Computed values

| Formula | System | Theory | Remark | Lower limit of the base-10 logarithm of the rate of uptake on TiN(100) relative to that on SiO2 at 150 °C | Lower limit of the base-10 logarithm of the rate of uptake on TiN(100) relative to that on SiO2 at 250 °C | Lower limit of the base-10 logarithm of the rate of uptake on TiN(100) relative to that on SiO2 at 350 °C | log10 of the TiN(100)/SiO2 uptake rate ratio, upper limit, at 150 °C | log10 of the TiN(100)/SiO2 uptake rate ratio, upper limit, at 250 °C | log10 of the TiN(100)/SiO2 uptake rate ratio, upper limit, at 350 °C |
|---|---|---|---|---|---|---|---|---|---|
| bare TiN(100) against amorphous SiO2 terminated by 4.1 OH per nm² | initial uptake of tricarbonyl(cycloheptatriene)molybdenum after the inhibitor butanethiol (100 Pa; a layer with a one-molecule gap in each cell wherever it stays), precursor supplied at 10 Pa | transition-state theory on optB88-vdW//r2SCAN+rVV10 (no better than guessing on published processes) | r2SCAN+rVV10 missed its lab check on sticking probabilities; first steps on ideal surfaces, not a film's selectivity; one patch of a glass that a learned potential made; the limits are for a further step that takes 1 s or no time; the slab has a lower form; this approach missed its lab check on selectivity; uptake on SiO2 may be too low; uptake on TiN(100) is rough | -35.4 | -27.2 | -23.1 | -31.7 | -23.6 | -18.0 |